LAK on r2SCAN geometries run on amorphous phase of InGaZnO4 (3 K/ps quench), O atom (neighbours Ga at 1.81 Å (which has 4 O), Zn at 1.88 Å (4 O), In at 2.10 Å (5 O); 3.72 Å from the defect) at an O vacancy holding one H (charge -1; as H on metal; the missing O was bonded to 2 In and 1 Zn; nearest metals Zn at 1.4 Å, Ga at 1.5 Å, In at 2.4 Å, Zn at 2.9 Å and Zn at 3.5 Å) (remark: such values missed their lab check; a learned potential made the glass; metals trap two of the electrons, and in HSE06 such forms are almost never as stable as charge +1) finished: quadrupole coupling C_Q of ¹⁷O = 5.20 MHz, field-gradient asymmetry η = 0.39